Calculated properties

Formula & Case & Method & Remark & Average bond length for the stretching mode [Å] & Longitudinal interatomic force constant (Cartesian IFC) of the bond [eV/Å²] \\
\hline
α-cristobalite SiO2(101) with 4.9 single silanols per nm² & band of the Hf-Cl stretch of Cl bonded to Hf (the lower in wavenumber of 2 such; one mode per cell) at the reacting site after the step Ta-O-H* + HfCl4 → Ta-O-HfCl3* + HCl (earlier: TaCl5 binds at O-H and loses Cl as HCl, then H2O replaces the grafted group's Cl with OH, releasing HCl (four times)), 1.6 nm² cell & r2SCAN+rVV10 & the product may have lower forms & 2.417 & 8.9 \\